According to DFT-r2SCAN, Rb₂MnSc₂S₆ in C2/m has a conduction-band effective mass along b of 2.4 m₀, a m_e* (8° from a*) of 3.9 m₀ and an effective mass m_n* for electrons 8° away from the c axis of 8.8 m₀.
At the r2SCAN+rVV10 level, Rb₂Pm₂US₆ in C2/m shows an effective electron mass in the a direction of 12 m₀ and a conduction-band effective mass along b of 23 m₀.
According to DFT-r2SCAN, KSr₂NbO₅ in Immm has an effective electron mass in the a direction of 0.85 m₀, an effective electron mass in the c direction of 2.2 m₀ and a conduction-band effective mass along b of 5.8 m₀.
According to r2SCAN+rVV10, Rb₃SBr in Pnma has a conduction-band effective mass along b of 0.38 m₀, an effective electron mass in the a direction of 0.38 m₀ and an effective electron mass in the c direction of 0.40 m₀.
According to DFT-r2SCAN, Cu3VTeS3 in R3m has a conduction-band effective mass parallel to the ab plane of 2.3 m₀ and an effective electron mass in the c direction of 2.1 m₀.
According to DFT-r2SCAN, Cs2Pb2Si2O7 in P-3m1 has a conduction-band effective mass parallel to the ab plane of 0.46 m₀ and an effective electron mass in the c direction of 1.8 m₀.
According to r2SCAN+rVV10, Nb₃SeBr₆Cl in P3m1 has a conduction-band effective mass parallel to the ab plane of 7.5 m₀ and an effective electron mass in the c direction of 1.4 m₀.
According to DFT-r2SCAN, Pb₂GeF₈ in C2/m has a conduction-band effective mass along b of 0.44 m₀, an electron effective mass in a direction tilted 3 degrees from the perpendicular to the ab plane of 1.3 m₀ and a m_e* (3° from [100]) of 2.8 m₀.
At the r2SCAN+rVV10 level, SO₂ in Aea2 shows an effective electron mass in the c direction of 1.4 m₀, a conduction-band effective mass along b of 2.9 m₀ and an effective electron mass in the a direction of 5.4 m₀.
According to DFT-r2SCAN, CsLaMo₂O₈ in P-3m1 has a conduction-band effective mass parallel to the ab plane of 1.4 m₀ and an effective electron mass in the c direction of 5.9 m₀.
According to r2SCAN+rVV10, BiCdBr in Cm has a conduction-band effective mass along b of 0.15 m₀, a m_e* (7° from a*) of 0.22 m₀ and an effective mass m_n* for electrons 7° away from the c axis of 0.35 m₀.
According to DFT-r2SCAN, CuH₄P₂O₆ in P2₁/c has an effective electron mass in the c direction of 14 m₀.
At the DFT-r2SCAN level, layered perovskite Ca₂Nb₂O₇ in P2₁ shows an effective electron mass in the a direction of 0.98 m₀, a conduction-band effective mass along b of 2.5 m₀ and an electron effective mass perpendicular to the ab plane of 14 m₀.
At the r2SCAN+U level, MgNiCl₄ in Imma shows an effective electron mass in the a direction of 2.1 m₀ and a conduction-band effective mass along b of 7.0 m₀.
According to DFT-r2SCAN, ordered Na₀.₅Li₀.₅CaF₃ in R3 has a conduction-band effective mass parallel to the ab plane of 0.63 m₀ and an effective electron mass in the c direction of 0.61 m₀.
At the r2SCAN+U level, BaMgNiF₆ in P-31c shows a conduction-band effective mass parallel to the ab plane of 26 m₀.